DFT results

1. CrF₇O₂Tc₂ [C2/c, no. 15]: r²SCAN+U shear modulus G 43 GPa, modulus of elasticity 93 GPa
2. orthorhombic MnNiGe [Pnma]: DFT (r2SCAN) shear modulus G 52 GPa, modulus of elasticity 136 GPa